Computed values

At the HSE06 hybrid DFT level, Rb4HfTe4(110) [#121] (5.2 Å thick film) shows an electron affinity of 1.82 eV.
According to r2SCAN+D3(BJ), a sheet of MgV2Cl6 [#12] (2-layer) (remark: not the ground state) has an electron affinity of 2.90 eV.